First-principles data

The (110) surface of MgCdTe2 (I-42d) (9.1 Å film) was studied in r2SCAN meta-GGA (remark: doubtful: it includes the strain energy of another functional's geometry), where its surface energy equals 0.32 J/m².